Calculated properties

- CCrV (space group P2<sub>1</sub>2<sub>1</sub>2), (101) slab: r²SCAN surface formation energy 2.82 J/m^2
- ErCo2Si2 (space group I4/mmm): r²SCAN (remark: 4f moments left out) magnetization M 0.00 Bohr magnetons per atom
- Nb<sub>3</sub>Te<sub>2</sub> (space group I4/mmm), (001) slab: r²SCAN WF 3.87 eV
- Ta5GeB2 (space group I4/mcm), wavelength: 633, thickness: 10: r²SCAN minimum plasma frequency over polarization directions 3.50 eV, ratio of the second-largest to the largest principal plasma energy 1, reflectivity R(λ = 633 nm) 52 %, plasmonic figure of merit −ε′/ε″ at 633 nm 0.00, L* 76, CIELAB red–green component 1
- Ga<sub>2</sub>GeN<sub>4</sub>Zn (space group I-42m): Boltzmann equation in r²SCAN fractional contribution of intermode tunnelling to κ<sub>ph</sub> at room temperature from the phonon Boltzmann equation in r2SCAN 0.22 %, κ<sub>ph</sub> anisotropy ratio (max/min, 300 K, r2SCAN-BTE) 1.05, 300 K lattice thermal conductivity (LTC) in the lowest-κ direction from r2SCAN Boltzmann transport calculations 84.71 W/(m K), mean relative phonon linewidth at room temperature (BTE, r2SCAN) 0.39 %, κ<sub>l</sub>,avg (300 K, phonon BTE, r2SCAN) 86.00 W/(m K)
- Hg<sub>4</sub>In<sub>5</sub>Te (space group R-3m): r²SCAN+rVV10 ratio of the second-largest to the largest principal plasma energy 1, α<sub>sol</sub> (flat surface) 21 %, T<sub>vis</sub> (daylight, 10 nm thick film) 19 %, plasmonic figure of merit −ε′/ε″ at 633 nm 0.95, reflectivity R(λ = 633 nm) 76 %, polarised reflectance contrast ΔR at 633 nm 2 points
- BaMo<sub>2</sub>O<sub>14</sub>P<sub>3</sub> (space group Cc): HSE06, on the structure from r²SCAN+U high-frequency dielectric constant ε<sub>∞</sub> 3.61
- InO<sub>3</sub>Y (space group Ibca): r²SCAN with the gap of HSE06, with independent particles maximum refractive index over all polarization directions at a wavelength of 450 nm 2.02
- La<sub>2</sub>Te (space group I4/mmm): r²SCAN bulk modulus B 55 GPa
- ordered Ga<sub>1.75</sub>Al<sub>0.25</sub>O<sub>3</sub> (space group P-1): r²SCAN computed Kane energy parameter of the lowest vertical band-to-band transition 2.26 eV
- Pd12Cu6Te (space group R-3): Boltzmann equation in r²SCAN (remark: without scattering by electrons; metallic, and in good metals electrons carry most of the heat; the lattice part leaves out scattering by electrons, so may be too high) κ<sub>ph</sub> anisotropy ratio (max/min, 300 K, r2SCAN-BTE) 1.00, 300 K lattice thermal conductivity (LTC) in the lowest-κ direction from r2SCAN Boltzmann transport calculations 1.77 W/(m K), orientationally averaged κ<sub>lat</sub> at room temperature from r2SCAN 1.77 W/(m K)
- monoclinic HfMo<sub>2</sub>O<sub>8</sub> (space group C2/c): HSE06, with r²SCAN's spin-orbit correction computed band gap energy E<sub>g</sub> of the photodiode material 4.44 eV
- SrIn2 (space group P63/mmc): r²SCAN Drude plasma frequency calculated with r2SCAN 1.61 eV, electrical resistivity due to phonon scattering at 77 K, calculated with Ziman's formula and the r2SCAN functional 8.76 micro-ohm cm, Drude relaxation time at room temperature (r2SCAN) 43.9 fs, temperature coefficient of the phonon-limited resistivity at room temperature in r2SCAN 0.345 % per K, r2SCAN electrical resistivity anisotropy ratio (max/min) 2.26, electrical resistivity due to phonon scattering at room temperature in the direction of highest conductivity, calculated with r²SCAN 35.00 micro-ohm cm
- LaPd2Al2 (space group P4/nmm): r²SCAN ratio of the second-largest to the largest principal plasma energy 1, α<sub>sol</sub> (flat surface) 34 %, T<sub>vis</sub> (daylight, 10 nm thick film) 38 %, plasmonic figure of merit −ε′/ε″ at 633 nm 0.81, reflectivity R(λ = 633 nm) 66 %, polarised reflectance contrast ΔR at 633 nm 6 points
- O<sub>15</sub>Sr<sub>5</sub>Ta<sub>4</sub> (space group P-3c1): HSE06 E<sub>form</sub> -3.14 eV atom⁻¹
- Co<sub>2</sub>Fe<sub>7</sub> (space group P-3m1), (11-21) slab: r²SCAN surface formation energy 2.79 J/m^2
- CuO<sub>6</sub>V<sub>2</sub> (space group P-1): r²SCAN+U with independent particles and r²SCAN+U's gap variation of the optical absorption onset with polarisation 0.13 eV, ε<sub>∞</sub> (IPA) 5.70, absorption coefficient at 589 nm 0.00 per μm, maximum theoretical power conversion efficiency (PCE) of a solar absorber layer 50 nm thick 5.6 %
- Hf3O (space group R-3c): PBEsol volume per atom 16.8 Å³/atom
- GeSiTe<sub>3</sub> (space group P-31m): r²SCAN+rVV10 E<sub>form</sub> -0.07 eV atom⁻¹
- Hf<sub>2</sub>NSnZr (space group Cmcm): the bands' velocities (r²SCAN, with PBEsol's spin-orbit correction) unscreened plasma frequency (r2SCAN, spin-orbit corrected where applicable) 3.33 eV
- N<sub>5</sub>Zr<sub>8</sub> (space group P-4m2), (100) slab: r²SCAN surface formation energy 1.66 J/m^2
- Ge<sub>5</sub>Ni<sub>3</sub>Sr<sub>2</sub> (space group Ibam), (021) slab, spin-restricted: r²SCAN surface formation energy 0.94 J/m^2
- Cr3Si-type Mo<sub>3</sub>Pt, (321) slab: r²SCAN surface formation energy 2.89 J/m^2
- ordered CdSe<sub>0.2</sub>S<sub>0.8</sub> (space group R3m), (11-23) slab: r²SCAN+rVV10 surface formation energy 0.66 J/m^2